{"compound": "gaseous (CH2SiH3)2", "system": "name: 1,4-disilabutane", "method": "binary-encounter-Bethe (BEB) theory on Hartree-Fock orbitals with an ωB97M-V threshold", "maximum total electron-impact ionization cross section [Å²]": 13.7}
{"compound": "initially bare a-InGaZnO4 after replacement of 6.0 O/nm² with Br (2 Br per O replaced)", "system": "surface unit cell of 1.16 nm²", "method": "RPBE//r²SCAN+rVV10", "remark": "a rebuilt layer, which a real surface needn't reach; one patch of a glass that a learned potential made", "change in vacuum level on surface modification, aligned to the potential in the slab interior [eV]": 0.65}
{"compound": "splitting of Al(C2H5)3Cl* into Al(C2H5)2Cl* and C2H5* on Al-terminated γ-TiAl(110)", "method": "RPBE//rev-vdW-DF2", "remark": "this method puts whole depositions too far uphill", "reaction energy E_rxn, non-interacting separate adsorbates [eV]": -0.30}
{"compound": "orthorhombic nickel monosilicide", "space_group": "Pnma", "system": "free-standing wire, 1.26 nm across and running along [001],, 58 atoms per unit cell, composition Ni29Si29, T = 300 K, transport along the wire axis", "method": "PBEsol on rescaled r²SCAN geometries", "remark": "not checked against measurements; partly reconstructed from the ideal cut", "G_ball [G₀]": 5.10, "area-specific ballistic conductance G_bal/A [×10¹⁵ S/m²]": 0.321, "ballistic conductance per area normalized to the bulk value": 0.628, "ratio of electrical conductivity to that of the bulk for a common constant relaxation time": 0.224}
{"compound": "restructured pre-fluorinated w-ZnO(10-10) carrying F, after O-to-F exchange of 2.2 O nm⁻² at 2 F per O removed", "system": "removal of one surface atom as ZnF2(g), surface unit cell of 1.34 nm²", "method": "HSE06//r²SCAN+rVV10", "remark": "not checked against measurements; a rebuilt layer, which a real surface needn't reach; an upper bound", "lowest removal energy found among the sites, with any ligands supplied by the surface [eV]": 2.55}
{"compound": "gas-phase reaction Ti(NMe2)3(OCH2CF3) → Ti(NMe2)3 + OCH2CF3", "method": "PBE0-D3(BJ)", "d_reactant(Ti-O), leaving ligand [Å]": 1.841, "total Wiberg-Mayer bond order to the leaving ligand": 0.78, "relaxed force constant of the cleaved bond, before cleavage [N/m]": 275, "net charge on the dissociating ligand in the undissociated reactant from Bader analysis [e]": -0.69, "electronic dissociation energy to unrelaxed fragments [kJ mol⁻¹]": 487}
{"compound": "the gas-phase dissociative electron attachment e⁻ + InHI → InI + H⁻", "method": "CCSD(T)//ωB97X-D3(BJ)", "remark": "not checked against measurements", "0 K thermochemical threshold energy [eV]": 0.10}
{"compound": "Mo(110) (clean surface)", "system": "reaction Mo(CO)6 → Mo(CO)5* + CO* at a full inhibitor layer of 1,2,4-triazole (bound by triazole → C2H3N3*; 2.6 per nm²), 1.54 nm² surface unit cell", "method": "rev-vdW-DF2//r²SCAN+rVV10", "remark": "not checked against measurements; other bonds change too; the inhibitors move aside, over an unknown barrier", "final-state energy with products adsorbed, relative to reactants at infinite separation [eV]": -1.81}
{"compound": "fcc-Cu Σ13 symmetric tilt GB with boundary plane (431) and misorientation axis [-111]", "method": "r²SCAN + Landauer transport", "remark": "this method missed its lab check", "AR [fΩ m²]": 0.142, "R̄ [%]": 14.1, "conductance per area from the Landauer formula [×10¹⁵ S/m²]": 0.9939}
{"compound": "MeCHO adsorbed on bare RuO2(110)", "system": "adsorbed without dissociation, 0.85/nm²", "method": "vdW-DF2", "remark": "the same calculation in r2SCAN+rVV10 missed its lab check", "E_ads (negative for stable adsorption) [eV]": -1.00}
{"compound": "MeSH adsorbed on bare Rh(111)", "system": "adsorbed without dissociation, 1.01/nm²", "method": "vdW-DF2", "remark": "the same calculation in r2SCAN+rVV10 missed its lab check; at best metastable, as a reacted form is lower in r2SCAN+rVV10", "E_ads (negative for stable adsorption) [eV]": -0.73}
{"compound": "regular C–C bond in the near-interface region of SiO2-covered 4H-SiC polar surfaces (structural model 4)", "system": "1.1 Å into the 4H-SiC from interface 1, the Si face, (0001), of 4H-SiC against SiO2, total charge 0, reaction: C-C + H2 → C-H + H-C", "method": "RPBE + transition-state theory with a kT/h prefactor", "remark": "one path at one site in one model; not checked against measurements", "base-10 logarithm of the zero-point-corrected forward rate in s⁻¹ at 125 °C": -29.5, "base-10 logarithm of the zero-point-corrected forward rate in s⁻¹ at 400 °C": -11.9, "base-10 logarithm of the reverse rate constant (s⁻¹) including zero-point energy at 125 °C": -26.8, "base-10 logarithm of the reverse rate constant (s⁻¹) including zero-point energy at 400 °C": -10.3}
{"compound": "tetragonal SrTiO3(001) (clean, SrO-terminated)", "system": "etch step HBr(g) → Br (on 2 Sr) + H (on 1 O) (HBr splitting its H-Br bond, starting over Sr and O), surface unit cell of 1.21 nm²", "method": "r²SCAN+rVV10", "remark": "not checked against measurements", "reaction energy relative to the separated reactants [eV]": -2.87}
{"compound": "C substituting for one Rh atom at a depth of 0.2 Å in Al/Rh-terminated RhAl(110)", "system": "relaxed C position: off-site", "method": "rev-vdW-DF2", "vertical position of C above the clean surface's outermost atoms [Å]": 0.16, "C displacement from the ideal lattice site [Å]": 1.39, "nearest C–Rh separation [Å]": 1.94, "nearest C–Al separation [Å]": 2.05, "q_Bader(C) [e]": -1.67, "greatest distance moved by a host atom [Å]": 0.27}
{"compound": "c-silicon", "system": "aluminum substitutional, each chemical potential set to the energy per atom of the pure element", "method": "HSE06", "remark": "not checked against measurements", "formation energy for EF in the middle of the band gap [eV]": 0.82, "preferred defect charge q with the electron chemical potential at mid-gap [e]": -1, "defect formation energy of the 0 charge state for EF at the valence band edge [eV]": 1.19, "defect formation energy of the -1 charge state for EF at the valence band edge [eV]": 1.39}
{"compound": "isolated system of one neutral potassium atom and one neutral chromium atom", "system": "lowest-energy state found, with respect to the isolated atoms", "method": "scalar-relativistic PBE0", "remark": "not checked against measurements", "energy relative to the separated atoms at R = 1.1 Å [eV]": 50.86, "energy relative to the separated atoms at R = 1.2 Å [eV]": 34.51, "energy relative to the separated atoms at R = 1.3 Å [eV]": 23.63, "energy relative to the separated atoms at R = 1.4 Å [eV]": 16.34, "energy relative to the separated atoms at R = 1.5 Å [eV]": 11.17, "energy relative to the separated atoms at R = 1.6 Å [eV]": 7.723}
{"compound": "amorphous In-Ga-Zn oxide (In:Ga:Zn = 3:2:1)", "system": "Zn atom (bonded to 5 O; 3.95 Å from the defect) at an O vacancy (charge +2; the missing O was bonded to 4 In; nearest metals In at 2.4 Å, In at 2.6 Å, In at 2.6 Å, In at 2.7 Å and Ga at 3.8 Å)", "method": "r2SCAN", "remark": "not checked against measurements; a learned potential made the glass; without the cell's charged background, about 0.2 eV higher per unit of positive charge; with the core hole its sign may differ", "initial-state ΔBE(Zn 1s) vs. the Zn mean in the defect-free film [eV]": -0.32, "initial-state zinc 1s core-electron binding energy minus that of the same atom without the defect [eV]": 0.04}
{"compound": "O3* → O2* + O* on Cp-precovered Ru(0001) (1.3 Cp/nm²)", "system": "1.59 nm² surface supercell", "method": "harmonic transition-state theory on rev-vdW-DF2", "remark": "this method missed its lab check on clean surfaces' barriers; an adsorbed state may be short-lived; it may split as it lands; no saddle, as the path falls straight to the products; may be too fast, as any rise to the separated fragments isn't counted; a reactant or product has no intact minimum; further bonds break past the saddle", "common logarithm of the rate constant of the back reaction in s⁻¹ per site, at 300 °C and unit coverages": -14.7}
{"compound": "amorphous SiO2", "system": "one NO molecule, at one cell's lowest site, centred 2.97 Å from the nearest atom of the undisturbed glass, closest contact N to O 2.87 Å", "method": "r²SCAN+rVV10", "remark": "not checked against measurements; a learned potential made the glass; the search can miss sites where the gas takes an electron or reacts", "solution energy (relative to the free gas, negative if bound) [eV]": -0.31, "zero-point vibrational energy (ZPVE) correction to the solution energy [eV]": 0.03}
{"compound": "amorphous SiBCN network in which 8% of the atoms are hydrogen (simulation cell Si28B24N54C8H10)", "system": "reaction B-N + H2O → B-OH + H-N of one molecule with one B-N bond, at one 1.46 Å bond picked for a low transition state, with the attacked B bonded to 2 N and 1 C, and the leaving N to 1 B and 2 Si at angles of 109° and 114° to the bond, at the transition state", "method": "r²SCAN+rVV10", "remark": "the glass is a bond-switching model; the attacked bond doesn't fully break", "Bader effective charge of the B being attacked [e]": 2.16, "atoms-in-molecules (AIM) net charge of the leaving nitrogen [e]": -2.21, "atoms-in-molecules (AIM) net charge of the molecule's oxygen [e]": -1.32, "transferred-H Bader charge [e]": 0.58}
{"compound": "an adlayer of atomic P on Si-terminated Mo3Si(110)", "system": "1.35 nm² cell", "method": "rev-vdW-DF2", "remark": "at best metastable in rev-vdW-DF2", "surface work function at 17.7 adsorbates/nm² [eV]": 4.58, "average Bader charge per adsorbate at a coverage of 17.7 nm⁻² [e]": -0.33, "surface work function at 18.5 adsorbates/nm² [eV]": 4.68, "average Bader charge per adsorbate at a coverage of 18.5 nm⁻² [e]": -0.25}
{"compound": "amorphous Ga-Zn-O with Ga:Zn = 1:5", "system": "Ga atom (bonded to 4 O at 1.81 to 1.91 Å), melt-quench model no. 1, without defects", "method": "HSE06 on r²SCAN geometries", "remark": "such values missed their lab check; a learned potential made the glass", "quadrupole interaction constant C_Q of the ⁷¹Ga nucleus [MHz]": 15.1}
{"compound": "C2H2 adsorbed on Si-terminated IrSi(011) (axes b < a < c)", "method": "RPBE//rev-vdW-DF2", "remark": "the same calculation in rev-vdW-DF2 missed its lab check on binding energies", "Gibbs free energy change on adsorption (harmonic) at 200 °C and 10 Pa [eV]": -0.26, "Gibbs free energy change on adsorption (harmonic) at 300 °C and 10 Pa [eV]": 0.01, "Gibbs free energy change on adsorption (harmonic) at 400 °C and 10 Pa [eV]": 0.27}
{"compound": "5-layer stack of BN in Ab Bc Ca Ac Cb stacking", "system": "anion positions in capital letters, lowest atomic plane first", "method": "HSE06 on r²SCAN+rVV10 geometries", "remark": "not checked against measurements", "M-valley conduction band edge Ec relative to the vacuum level on the upper side [eV]": -0.917, "wavefunction weight on layer 1 from the bottom at the conduction band edge Ec [%]": 3, "wavefunction weight on layer 2 from the bottom at the conduction band edge Ec [%]": 16, "wavefunction weight on layer 3 from the bottom at the conduction band edge Ec [%]": 35, "wavefunction weight on layer 4 from the bottom at the conduction band edge Ec [%]": 34, "wavefunction weight on layer 5 from the bottom at the conduction band edge Ec [%]": 11}